{"compound": "NaCoMnO₄", "space_group": "Pmmn", "system": "element: Na, temperature: 600, vacancies: 4", "method": "PET-OMat corrected by r2SCAN, by classical dynamics", "log10 of Na's tracer diffusion coefficient (or its upper limit) at 600 K with 4% of its sites empty, in dynamics under a potential corrected by DFT [cm²/s]": -5.49, "log10 of Na's ionic conductivity (or its upper limit) at 600 K with 4% of its sites empty, in dynamics under a potential corrected by DFT [S/cm]": -0.48, "activation energy of Na's diffusion with 4% of its sites empty, in dynamics under a potential corrected by DFT [eV]": 0.31}